Calculated properties

1. Cs2TiBr4Cl2 in I4/mmm: MS1 volume 36 Å^3/atom
2. strontium nitride SrN2 in C2/c: PET-MAD-S 1.6 (machine-learned potential) (remark: without LO-TO splitting) highest-frequency Γ mode without LO–TO splitting 1562 1/cm